VWC2 [Pmm2] was studied in DFT-PBEsol, where its compression modulus equals 345 GPa.
HfSi5N8 [I-4] was studied in PET-MAD-S 1.6 (machine-learned potential) (remark: doubtful: the cell is unstable against strain in DFT), where its compression modulus equals 239 GPa.
InGaSb2 [P3m1] was studied in DFT-PBE, where its compression modulus equals 40 GPa.
Within DFT-PBE, TiGeO4 [Cmmm] (on the lattice of SnGeO4) is found to have a compression modulus of 133 GPa.
Within SevenNet-l3i5 (machine-learned potential), InNi3 [I4/mmm] is found to have a compression modulus of 152 GPa.
LiRhZn2 [Fm-3m] was studied in PET-OMAD-S (machine-learned potential), where its compression modulus equals 112 GPa.
In2GaAs3 [P3m1] (on the lattice of In2GaP3) was studied in DFT-PBEsol, where its compression modulus equals 95 GPa.
TiSiC2 [R3m] was studied in PET-MAD-S 1.6 (machine-learned potential), where its compression modulus equals 181 GPa.